AlH3Cl adsorbed on Al/Cu-terminated θ-CuAl2 (101) slab; rev-vdW-DF2 (remark: some starts fell apart, so it may be short-lived); d_min(Al–Cu), adsorbate Al to surface Cu: 2.49 angstrom; minimum Al(ads)-Al(surf) bond distance: 2.94 angstrom; d_min(Cl–Al), adsorbate Cl to surface Al: 2.38 angstrom; d_min(H–Cu), adsorbate H to surface Cu: 1.61 angstrom; d_min(H–Al), adsorbate H to surface Al: 1.81 angstrom; Al–Cl bond distance in the adsorbate: 2.32 angstrom
Al(N(CH3)2)2(iPr-amd) adsorbed on Al/Cu-terminated η2-CuAl(001) (axes b < c < a), iPr-amd: N,N'-diisopropylacetamidinate; rev-vdW-DF2; d_min(Al–Cu), adsorbate Al to surface Cu: 2.63 angstrom; minimum Al(ads)-Al(surf) bond distance: 3.03 angstrom; d_min(N–Al), adsorbate N to surface Al: 2.01 angstrom; Al–C bond distance in the adsorbate: 2.44 angstrom; longest carbon-carbon bond length in the adsorbate: 1.54 angstrom; maximum Al-N bond length within the adsorbate: 2.09 angstrom